[LAK] rhombohedral ordered Cs₀.₅Rb₀.₅O₃Cl (space group R3m, no. 160) (remark: doubtful: it includes the strain energy of another functional's geometry): mixing enthalpy with respect to R3m RbO₃Cl and R3m CsO₃Cl = 8.857 meV atom⁻¹